Within PBEsol, ordered RbKAgAs0.5P0.5 (space group Pm, no. 6) is found to have a mixing energy relative to RbKAgP and RbKAgAs in the P21/m structure of 0.639 meV/atom.